ordered Ta3W0.5Mo2.5N4 (space group Pmm2); r2SCAN; shear modulus 185 GPa; Young's modulus 468 GPa
BaPbSi2O6 (space group Cmcm); r2SCAN; shear modulus 37 GPa; Young's modulus 95 GPa
LiAlGe2As4 (space group I-4); r2SCAN+rVV10; shear modulus 34 GPa; Young's modulus 85 GPa
IrAl4 (space group C2/m); r2SCAN; shear modulus 59 GPa; Young's modulus 153 GPa
GaAlGeSiAs2 (space group P63mc); r2SCAN+rVV10; shear modulus 51 GPa; Young's modulus 125 GPa
BaNd2BeO5 (space group I4/mcm); r2SCAN; shear modulus 85 GPa; Young's modulus 214 GPa
Mg3Ga2Te4 (space group I4_1/amd); r2SCAN+rVV10; shear modulus 16 GPa; Young's modulus 43 GPa
AgGaAl2 (space group R-3m); r2SCAN+rVV10; shear modulus 32 GPa; Young's modulus 86 GPa